DFT results

With PET-OMat-S (machine-learned potential), we obtain for a neutral phosphorus-site vacancy (site 2 of 4) in ordered Ga<sub>0.5</sub>Al<sub>0.5</sub>P (P1, No. 1) (32-atom supercell, referenced to the pure elements) an E<sub>f</sub> of 3.46 eV. Calculations on Ba<sub>2</sub>MgInSiGe (Cm, No. 8) with DFT-PBEsol yield a volume per atom of 29.9 Å³/atom. With DFT-PBEsol, we obtain for InAl<sub>2</sub>As<sub>2</sub>P (P3m1, No. 156) an enthalpy of formation of -0.36 eV/atom. Calculations on TiSi (Cmmm) with WC (remark: doubtful) yield a ⟨v<sub>F</sub>⟩ of 4.147 10⁵ m/s.